Au2 Ge1 Si1 Sr2 (P4mm, #99) by hybrid DFT (HSE06) (remark: doubtful: it includes the strain energy of another functional's geometry) -> formation energy -0.46 eV/atom
As4 Be1 Cd1 Sn2 (I4̄, #82) by DFT (r2SCAN) -> formation energy -0.21 eV/atom
Al1 Mg1 Pd2 (Fm3̄m, #225) by DFT-PBEsol -> formation energy -0.83 eV/atom
P1 Si1 Ta1 (P4/nmm, #129) by DFT (LDA) -> formation energy -0.72 eV/atom